First-principles data

- Pnma Ni2Ge(001) on I4/mcm Ba3SiO5(112): r2SCAN+rVV10 (remark: this method failed a lab check: work of separation) ideal work of separation (W_sep) 0.898 J/m²
- hexagonal Mg(0001)/rhombohedral InSe(0001): r2SCAN+rVV10 (remark: this method failed a lab check: work of separation) ideal work of separation (W_sep) 0.303 J/m²
- B2 TbMg(111)/monoclinic CaGa4O7(100): r2SCAN+rVV10 (remark: this method failed a lab check: work of separation) ideal work of separation (W_sep) 3.49 J/m²
- P21/c MoO2(010) on Pm-3m TiIr3(111): r2SCAN+rVV10 ideal work of separation (W_sep) 2.81 J/m², minimum distance across the interface d_min 1.87 Å, work function of the film minus that of the substrate 1.07 eV